Simulation summary

Q: What does DFT-PBEsol give for NbZrTa2Ge2 (niobium zirconium tantalum germanide) (space group I4mm, tetragonal)?
A: The lowest zone-centre optic mode frequency (negative when imaginary) is 104.3 1/cm.

Task: estimate the DFT-r2SCAN result for D03 AlFe3 (under biaxial strain of +1.2% in the (111) plane).
Answer: V/N 12.3 Å³ per atom

Q: What does v2-sregTM give for Al2CS (space group P-4m2, tetragonal)?
A: The hole effective mass mh* harmonically averaged over directions is 0.490 m_0.

Task: estimate the rVV10 result for HfSnS4 (hafnium tin sulfide) (space group P2/m, monoclinic).
Answer: electronic density of states near the Fermi level (within about 0.4 eV) 0.161 states/eV per atom and max. Γ phonon freq. (computed cell) 320.6 1/cm

Q: What does LDA (VWN) give for In2Sn (space group P63/mmc)?
A: The electronic density of states near the Fermi level (within about 0.2 eV) is 0.474 states/eV per atom.

Task: estimate the PET-OMat-S (machine-learned potential) result for AlIn4PAs4 (space group R3m, rhombohedral).
Answer: V/N 27.7 Å³ per atom

Task: estimate the DFT-HSE06 result for Zr8TaW (space group P-1).
Answer: electronic density of states near the Fermi level (within about 0.4 eV) 0.969 states/eV per atom, isotropic shear modulus μ (Hill approximation) 39.02 GPa, isotropic Young's modulus in the Voigt–Reuss–Hill (VRH) scheme 103.6 GPa, max. Γ phonon freq. (computed cell) 198.1 1/cm, Poisson's ratio (Voigt–Reuss–Hill average) 0.328 and longitudinal acoustic velocity (polycrystalline average) 4.294 km/s

Q: What does PET-MAD-S 1.6 (machine-learned potential) give for Ti4Ta4CrMo (space group P-1) (remark: without LO-TO splitting)?
A: The highest phonon wavenumber at q = 0 (without LO–TO splitting) is 258 1/cm.

Q: What does DFT-PBEsol give for CsGaS2 (space group I4/mcm)?
A: The formation energy per atom is -1.00 eV atom⁻¹.

Task: estimate the DFT-r2SCAN result for intermetallic Ta2Pt3 (space group I4/mmm, tetragonal) (remark: without LO-TO splitting).
Answer: highest phonon wavenumber at q = 0 (without LO–TO splitting) 188 1/cm

Q: What does DFT-r2SCAN give for ZnN6 (zinc nitride) (space group C2, monoclinic) (uniaxial strain ∥ [100]: +2%)?
A: The computed direct gap Eg,dir is 3.934 eV.

Q: What does optB88-vdW give for TiSnPtSe6 (titanium tin platinum selenide) (space group P312, trigonal)?
A: The lowest zone-centre optic mode frequency (negative when imaginary) is -89.21 1/cm.

Task: estimate the DFT-PBEsol result for AgYTeSe (space group Cmm2, orthorhombic).
Answer: V/N 25.7 Å³ per atom

Q: What does BEEF-vdW give for K2BeO2 (potassium beryllium oxide) (space group I4/mmm, tetragonal) (remark: without LO-TO splitting)?
A: The highest phonon wavenumber at q = 0 (without LO–TO splitting) is 1398 1/cm.

Q: What does WC give for intermetallic Zr2PdCu3In2 (space group P-4m2, tetragonal)?
A: The electronic density of states near the Fermi level (within about 0.2 eV) is 0.256 states/eV per atom.

Task: estimate the DFT (LDA) result for ZnHgMg2Te2Se2 (space group Pmm2, orthorhombic).
Answer: K0 49 GPa